When Ce$_{2}$Ir$_{5}$B$_{4}$ (No. 69) is calculated with DFT (r2SCAN), the average Bader volume of Ce is 18.3 Å3, the average Bader volume of Ir is 17.6 Å3 and the average Bader volume of B is 7.7 Å3.

We ran DFT (r2SCAN) on Ba$_{2}$Pt$_{4}$AuGe$_{3}$ (No. 115) and found that its average Bader volume of Ba is 23.4 Å3, its average Bader volume of Pt is 23.7 Å3, its average Bader volume of Au is 21.4 Å3 and its average Bader volume of Ge is 16.7 Å3.

We ran DFT (r2SCAN) on Sc$_{5}$NiRh$_{4}$ (No. 123) and found that its average Bader volume of Sc is 10.2 Å3, its average Bader volume of Ni is 20.2 Å3 and its average Bader volume of Rh is 23.1 Å3.

When ordered NaBr$_{0.75}$Cl$_{0.25}$ (No. 221) is calculated with r2SCAN+rVV10, the average Bader volume of Na is 9.4 Å3, the average Bader volume of Br is 40.9 Å3 and the average Bader volume of Cl is 37.2 Å3.

When C$_{11}$H$_{20}$Cl$_{3}$NO$_{3}$ (No. 4) is calculated with r2SCAN+rVV10, the average Bader volume of C is 7.5 Å3, the average Bader volume of H is 6.0 Å3, the average Bader volume of O is 16.7 Å3, the average Bader volume of N is 9.7 Å3 and the average Bader volume of Cl is 29.7 Å3.

We ran r2SCAN+U on KLiPuCl$_{5}$ (No. 15) and found that its average Bader volume of K is 23.1 Å3, its average Bader volume of Li is 3.8 Å3, its average Bader volume of Pu is 20.5 Å3 and its average Bader volume of Cl is 37.2 Å3.

We ran r2SCAN+rVV10 on TlY$_{2}$CuSe$_{4}$ (No. 63) and found that its average Bader volume of Tl is 28.6 Å3, its average Bader volume of Y is 15.2 Å3, its average Bader volume of Cu is 14.3 Å3 and its average Bader volume of Se is 32.3 Å3.

We ran DFT (r2SCAN) on V$_{7}$S$_{8}$ (No. 2) and found that its average Bader volume of V is 10.2 Å3 and its average Bader volume of S is 21.6 Å3.

We ran DFT (r2SCAN) on Ca$_{2}$Rh$_{2}$GaSn$_{3}$ (No. 8) and found that its average Bader volume of Ca is 14.0 Å3, its average Bader volume of Rh is 23.2 Å3, its average Bader volume of Ga is 19.6 Å3 and its average Bader volume of Sn is 25.7 Å3.

We ran r2SCAN+U on Ba3Fe2WO9 (P-3m1) and found that its average Bader volume of Ba is 20.8 Å3, its average Bader volume of Fe is 7.8 Å3, its average Bader volume of W is 8.4 Å3 and its average Bader volume of O is 12.4 Å3.

When Sc$_{4}$RuRh$_{3}$ (No. 47) is calculated with DFT (r2SCAN), the average Bader volume of Sc is 10.0 Å3, the average Bader volume of Ru is 22.9 Å3 and the average Bader volume of Rh is 22.8 Å3.

When NaAg$_{2}$I$_{3}$ (No. 9) is calculated with r2SCAN+rVV10, the average Bader volume of Na is 11.1 Å3, the average Bader volume of Ag is 25.8 Å3 and the average Bader volume of I is 52.2 Å3.

We ran DFT (r2SCAN) on CaPdAs (No. 187) and found that its average Bader volume of Ca is 13.8 Å3, its average Bader volume of Pd is 24.1 Å3 and its average Bader volume of As is 25.8 Å3.

We ran DFT (r2SCAN) on Y$_{2}$Rh$_{2}$Ga (No. 71) and found that its average Bader volume of Y is 15.7 Å3, its average Bader volume of Rh is 24.9 Å3 and its average Bader volume of Ga is 18.6 Å3.

We ran DFT (r2SCAN) on HfTa$_{8}$Nb$_{2}$ (No. 12) and found that its average Bader volume of Hf is 15.8 Å3, its average Bader volume of Ta is 19.0 Å3 and its average Bader volume of Nb is 17.1 Å3.

When ScPuF$_{6}$ (No. 225) is calculated with r2SCAN+U, the average Bader volume of Sc is 8.2 Å3, the average Bader volume of Pu is 19.7 Å3 and the average Bader volume of F is 17.6 Å3.